Computed values

Q: What does PBEsol+D3 give for CSiO<sub>4</sub> [I4<sub>1</sub>md, No. 109] (-2.4% [110] uniaxial strain)?
A: The mean electron mass is 0.52 electron masses.

Task: estimate the PBE result for anti-Ruddlesden-Popper Sr<sub>4</sub>Sb<sub>2</sub>O [I4/mmm, No. 139].
Answer: mean electron mass 0.22 electron masses

Q: What does LDA give for TaBiPb<sub>2</sub>O<sub>6</sub> [R-3, No. 148]?
A: The mean electron mass is 0.81 electron masses.

Q: What does PBE give for AlGa<sub>2</sub>InO<sub>6</sub> [Cm, No. 8] (-0.8% isotropic strain within the (001) plane)?
A: The mean electron mass is 0.26 electron masses.

Task: estimate the revTPSS result for SnGeSi<sub>2</sub>O<sub>8</sub> [P3, No. 143].
Answer: mean electron mass 0.65 electron masses

Task: estimate the r2SCAN result for Y<sub>2</sub>O<sub>3</sub> (yttrium oxide) [R-3c, No. 167] (-2.4% isotropic strain within the (11-20) plane).
Answer: mean electron mass 0.55 electron masses

Task: estimate the PBEsol+D3(BJ) result for NaCdHBr2 [Pmmm].
Answer: mean electron mass 0.35 electron masses

Q: What does LDA give for Pb2HfZrO6 [Fm-3m]?
A: The mean electron mass is 0.27 electron masses.

Q: What does optB88-vdW give for Hf3S5Se [P3m1]?
A: The mean electron mass is 0.58 electron masses.

Q: What does r2SCAN+D3(BJ) give for CdZn5STe5 [P3m1]?
A: The mean electron mass is 0.17 electron masses.

Task: estimate the PBE result for Hf2Si3C5 [R3m].
Answer: mean electron mass 0.74 electron masses

Task: estimate the PBEsol+U result for CuReO4 [Fd-3m] (remark: doubtful).
Answer: mean electron mass 3.27 electron masses

Task: estimate the PBE result for TiZrSr<sub>2</sub>O<sub>6</sub> [I4/m, No. 87] (+1.5% isotropic strain within the (110) plane) (remark: doubtful: the result may have an error that comes from the set-up or the analysis).
Answer: mean electron mass 0.79 electron masses

Q: What does PBE give for SnFeF<sub>4</sub> [Cmmm, No. 65]?
A: The mean electron mass is 0.79 electron masses.

Q: What does r2SCAN+rVV10 give for ZrSiO<sub>4</sub> (zirconium silicate) [P2<sub>1</sub>2<sub>1</sub>2, No. 18]?
A: The mean electron mass is 0.99 electron masses.

Task: estimate the PBE+D3(BJ) result for Mo<sub>3</sub>WS<sub>8</sub> [Imm2, No. 44] ((010)-plane biaxial strain: +1.6%, cell clamped out of plane) (remark: doubtful).
Answer: mean electron mass 0.64 electron masses

Q: What does PBEsol give for NbLi<sub>7</sub>O<sub>6</sub> [R3, No. 146] (+1% isotropic strain within the (10-10) plane) (remark: doubtful)?
A: The mean electron mass is 2.53 electron masses.

Q: What does PBE give for GaIn<sub>2</sub>LuO<sub>6</sub> [R3, No. 146]?
A: The mean electron mass is 0.24 electron masses.

Task: estimate the PBE result for norsethite MgBaC<sub>2</sub>O<sub>6</sub> [R-3m, No. 166] ((10-10)-plane biaxial strain: +2.25%, cell clamped out of plane).
Answer: mean electron mass 0.96 electron masses

Q: What does PBEsol give for rutile tin dioxide [P4<sub>2</sub>/mnm, No. 136] ((110)-plane biaxial strain: +1.5%, cell clamped out of plane)?
A: The mean electron mass is 0.15 electron masses.
When unstrained SnO2 (P42/mnm) is measured, the electron mass is 0.3 m_e (density-of-states).

Q: What does PBE give for CoZrAs [F-43m, No. 216] (remark: doubtful)?
A: The mean electron mass is 2.38 electron masses.

Q: What does PBEsol give for BiNbO<sub>4</sub> (bismuth niobate) [Cmmm, No. 65]?
A: The mean electron mass is 0.52 electron masses.

Task: estimate the PBEsol result for BaAlBO3F2 [P-62c].
Answer: mean electron mass 0.45 electron masses

Q: What does rev-vdW-DF2 give for Sn<sub>3</sub>Ge<sub>5</sub>Se<sub>7</sub>Te [Pm, No. 6] (+1.8% shear, axes [100] and [010]) (remark: doubtful: the k-points may have missed a band edge, or a crossing of bands)?
A: The mean electron mass is 0.23 electron masses.